Computed values

When nickel at a substitutional site in Si (charge -1, spin 1/2, about Cs symmetry, nucleus: Ni with 4 Si at 2.23 to 2.27 Å, part of the defect and with the most spin) is calculated with DD-PBE0 on HSE06 geometries (remark: transition-metal guests' couplings missed their lab check; not the lowest state that a search found; the ground state is unsure; much of the isotropic part may be the PAW potential's error; the orbital term is left out, and may be large), the A_iso(⁶¹Ni) is 15.4 MHz.